Calculated properties

Within r2SCAN meta-GGA, wurtzite AlN with 8.33% La on the cation sublattice ((0001) film at -2% biaxial strain, one quasi-random Al44La4N48 cell, single domain) (remark: not checked against measurements) is found to have an elastic tensor component C11 of 364 GPa, an elastic tensor component C12 of 160 GPa, an elastic tensor component C13 of 112 GPa, an elastic tensor component C33 of 377 GPa and an elastic tensor component C44 of 91 GPa. wurtzite GaN with Ca on 25% of the cation sites and Zr on 25% of the cation sites (stress-free, one quasi-random Ga24Ca12Zr12N48 cell, single domain) was studied in HSE06 hybrid DFT (remark: not checked against measurements), where its elastic tensor component C11 equals 214 GPa, its elastic tensor component C12 equals 120 GPa, its elastic tensor component C13 equals 106 GPa, its elastic tensor component C33 equals 154 GPa and its elastic tensor component C44 equals 65 GPa.